DFT results

With DFT (LDA), we obtain for NaMg5 (P6/mmm, #191) (on the lattice of SrMg5) a density of states within about 0.2 eV of the Fermi level of 0.455 states/eV per atom.
With hybrid DFT (HSE06), we obtain for Ti3GeO (Pm-3m, #221) (on the lattice of Ti3PbO) a density of states within about 0.2 eV of the Fermi level of 0.432 states/eV per atom, a spin polarisation near the Fermi level of 0.92 % and a largest spin moment on one atom of 1.101 μB.